DFT results

| Crystal | Space group | System | Theory | Remark | Result |
|---|---|---|---|---|---|
| Sc₄BiAsSe₂ | #10 | substitutional S impurity at the Se site (site 2 of 2), substituted fraction x = 1/8 | PBEsol | - | average DOS within approximately ±0.4 eV of the Fermi level 0.429 states/eV per atom |
| SrTl₂O₂ | #166 | - | MACE-MPA-0+D3(BJ) (machine-learned potential) | - | Hill shear modulus 9.76 GPa; modulus of elasticity (Hill average) 25.67 GPa; elastic constant C11 78.20 GPa; elastic constant C12 31.43 GPa; elastic constant C13 11.31 GPa; elastic constant C33 15.58 GPa |
| NbSe₅ | #63 | - | LDA | doubtful | average DOS within approximately ±0.4 eV of the Fermi level 0.401 states/eV per atom |
| enargite-type Cu₃SbS₄ | - | substitutional Au impurity at the Sb site, substituted fraction x = 1/4 | HISS | doubtful: this method may have relaxed the cell to another structure than the given one | average DOS within approximately ±0.4 eV of the Fermi level 0.124 states/eV per atom |
| InGa₂AlP₃N | #8 | - | PBEsol | - | E_f -0.31 eV per atom |
| KLa₂TaO₆ | #146 | neutral Ta on the La site (site 2 of 2), 30 atoms/cell | r2SCAN | doubtful: the moment doesn't fit the electron count, so bands are partly filled on this k-mesh | net spin magnetic moment per cell 1 Bohr magnetons; largest atomic spin magnetic moment 0.380 Bohr magnetons |
| La₂Lu₂Co₂Sn₅ | #8 | - | BLYP | - | calculated band gap 0.00 eV |
| zirconium disilicide (ZrSi₂) | #15 | substitutional Ni impurity at the Si site (next to 2 Si and 6 Zr), substituted fraction x = 1/20 | HSE06 | - | average DOS within approximately ±0.4 eV of the Fermi level 0.214 states/eV per atom |